First-principles data

crystal, case, method, result
Langmuir–Hinshelwood step NH₃* + Cl* → NH₂* + HCl* on the (0001) surface of Ru precovered with 5.9 Cl per nm², in-plane cell area 1.02 nm², rev-vdW-DF2, "dTS(N-H), breaking bond 1.69 Å; H-Cl bond length in the transition state (forming bond) 1.41 Å; ν_imag of the transition state (magnitude, slab frozen) 286 cm^-1; net Bader charge of the adsorbate at the transition state -0.32 e; zero-point energy correction to the forward activation energy -0.17 eV"
NH₃* → NH₂* + H* on I-precovered Al/Co-terminated CoAl(110) (3.3 I/nm²), in-plane cell area 0.91 nm², rev-vdW-DF2, "dTS(N-H), breaking bond 1.36 Å; ν_imag of the transition state (magnitude, slab frozen) 1055 cm^-1; net Bader charge of the adsorbate at the transition state -0.34 e; zero-point energy correction to the forward activation energy -0.17 eV"